Calculated properties

We ran PBEsol on Sn₂Sb₂Se₅ (Cm, no. 8) and found that its atomic volume is 27.4 Å³/atom. We ran PET-OMat-S+D3(BJ) (machine-learned potential) on Ag₃Li₂NaC₆ (R32, no. 155) and found that its atomic volume is 17.4 Å³/atom. We ran PBEsol on TaHf₂C₂N (I4mm, no. 107) and found that its atomic volume is 11.5 Å³/atom. When Cs₃OI (Pm-3m, no. 221) is calculated with r2SCAN+D4, the atomic volume is 40.0 Å³/atom.